At the revPBE level, the (010) Ga3As2Sb surface (#44) (18.5 Å film) shows an electron affinity of 3.65 eV. According to PBE, the (100) PbSnSTe surface (#59) (8.7 Å film) has an electron affinity of 3.70 eV. According to HSE06@PBE, the (010) gamma-Y2Si2O7 surface (#14) (5.4 Å film) has an electron affinity of 2.02 eV. According to PBEsol, the (0001) α-quartz SiO2 surface (12.7 Å film) has an electron affinity of 4.60 eV. When SiO2 (amorphous) is measured, the electron affinity is 0.9 eV (300 K, approximate). According to PBE+D3, the (11-20) BiSb3 surface (#160) (6.6 Å film) has an electron affinity of 4.10 eV. At the PBE0@PBE level, a freestanding sheet of ZrPI (remark: doubtful) shows an electron affinity of 3.98 eV. At the HSE06@PBE level, a freestanding sheet of As2Se3 shows an electron affinity of 3.46 eV. According to r2SCAN+D3(BJ), a freestanding sheet of Sb2S3 (#166) (1 layer) has an electron affinity of 5.00 eV. At the PBEsol level, the (010) surface of SnGeO4 (Cmmm) (13.1 Å film) shows an electron affinity of 6.50 eV. According to vdW-DF, the (11-20) surface of K4PtPd (R-3m) (8.0 Å film) has an electron affinity of 1.83 eV. At the revPBE level, the (110) α-CsCl surface (5.8 Å film) shows an electron affinity of 0.97 eV. According to revPBE, a freestanding sheet of CdI2-type HfSe2 (2 layers) has an electron affinity of 4.97 eV. According to r2SCAN+D3(BJ), a sheet of WS3 (P4/ncc) (2 layers) has an electron affinity of 4.75 eV. At the PBE level, a neutral Se vacancy in a sheet of GaSe (36-atom cell) shows an electron affinity of 4.65 eV. At the PBE+D3(BJ) level, a freestanding sheet of ScBiSb2Se3Te3 (#6) (1 layer) (remark: doubtful) shows an electron affinity of 4.65 eV. At the PBE+D3(BJ) level, a freestanding sheet of CuC2N2S2 (#2) (2 layers) (remark: not the ground state) shows an electron affinity of 5.80 eV.